Calculated properties

## TaTiRu2 (space group Pmma), (100) surface, 4.4 Å film
DFT (PBEsol) results
surface energy: 2.4 J/m²

## ordered Cd0.5Zn0.5Se0.5Te0.5 (space group Cm), neutral antisite Cd on the Te sublattice (Cd(Te)) (site 2 of 3), 24-atom cell, chemical potentials of the pure elements
DFT (r2SCAN) results
formation energy: 3.0 eV